Calculated properties

Within r²SCAN, C2Sc2Zr (R-3m) is found to have a reflectivity for light of wavelength 450 nm of 38 %, a reflectivity for light of wavelength 550 nm of 34 %, a reflectivity for light of wavelength 633 nm of 36 % and a reflectivity for light of wavelength 650 nm of 37 %.
Y6SbP2S3 (C2/m) was studied in r²SCAN, where its reflectivity for light of wavelength 450 nm equals 27 %, its reflectivity for light of wavelength 550 nm equals 19 %, its reflectivity for light of wavelength 633 nm equals 14 % and its reflectivity for light of wavelength 650 nm equals 13 %.
Ir2SrZn (R-3m) was studied in r²SCAN, where its reflectivity for light of wavelength 450 nm equals 41 %, its reflectivity for light of wavelength 550 nm equals 40 %, its reflectivity for light of wavelength 633 nm equals 47 % and its reflectivity for light of wavelength 650 nm equals 47 %.
Within r²SCAN, PtSi2Sr (Cmcm) is found to have a reflectivity for light of wavelength 450 nm of 38 %, a reflectivity for light of wavelength 550 nm of 43 %, a reflectivity for light of wavelength 633 nm of 46 % and a reflectivity for light of wavelength 650 nm of 46 %.
Within r²SCAN, Mo2N5Sr2 (Pmm2) is found to have a reflectivity for light of wavelength 450 nm of 32 %, a reflectivity for light of wavelength 550 nm of 29 %, a reflectivity for light of wavelength 633 nm of 26 % and a reflectivity for light of wavelength 650 nm of 27 %.
P2PtS3Sc6 (C2/m) was studied in r²SCAN, where its reflectivity for light of wavelength 450 nm equals 34 %, its reflectivity for light of wavelength 550 nm equals 27 %, its reflectivity for light of wavelength 633 nm equals 32 % and its reflectivity for light of wavelength 650 nm equals 33 %.
Within r²SCAN, Ag3TiZn12 (P4/mmm) is found to have a reflectivity for light of wavelength 450 nm of 73 %, a reflectivity for light of wavelength 550 nm of 75 %, a reflectivity for light of wavelength 633 nm of 71 % and a reflectivity for light of wavelength 650 nm of 71 %.
In3S2Sb (Pmn2_1) was studied in r²SCAN+rVV10, where its reflectivity for light of wavelength 450 nm equals 43 %, its reflectivity for light of wavelength 550 nm equals 45 %, its reflectivity for light of wavelength 633 nm equals 42 % and its reflectivity for light of wavelength 650 nm equals 42 %.